DFT results

- ZrNi2P2 (I4/mmm), +1% biaxial strain in the (100) plane: HSE06 volume 12.9 Å³/atom
- CaIrN (P42/mmc): PET-OMAD-S (machine-learned potential) (remark: doubtful: it relaxed to a cell whose proportions differ from the given one's by over 8%) elastic constant C44 52.84 GPa, Poisson's ratio (Hill average) 0.278, longitudinal speed of sound in a polycrystal 5.004 km/s, transverse speed of sound in a polycrystal 2.776 km/s, elastic Debye temperature 372.4 K
- MgWS4 (P2/c), (100) plane strained biaxially by -4.5%: LDA lowest optical phonon at the zone centre (negative if imaginary) -28.84 cm⁻¹
- OsRuFe2P8 (C2/m), +2% uniaxial strain along [001]: PBEsol lowest optical phonon at the zone centre (negative if imaginary) 119.1 cm⁻¹
- Ti3Pt3GeSi2 (Imm2): PBEsol+DMFT largest lasting moment of a d shell in the paramagnet 0.062 μB, largest instantaneous moment of a d shell 1.574 μB
- Cd5HgS4Te2 (P1): HLE16 (remark: doubtful) hole mass (harmonic mean over directions) 0.465 m_e
- ZrTiPbO2 (Cmcm): LDA net magnetic moment 0.00 μB/atom
- La3Bi2Se (Immm), on the lattice of La3Bi2Te: r2SCAN+SOC density of states within about 0.2 eV of the Fermi level 0.404 states/eV per atom